Calculated properties

Si(111), with one H on each top Si atom, then modified (added H: 10.4 per nm²), recoil ejection of SiH2 from the surface, kick along the outward normal to the group SiH2 as a whole, which has 2 Si-Si bonds to the surface and whose Si lies 1.48 Å below the highest atom, 1.15 nm² cell at 0 K | r2SCAN molecular dynamics (remark: not checked against measurements) | est. post-escape outward K.E. of SiH<sub>2</sub> (recoil energy 7.43 eV): 0.05 eV | est. post-escape outward K.E. of SiH<sub>2</sub> (recoil energy 7.839 eV): 0.68 eV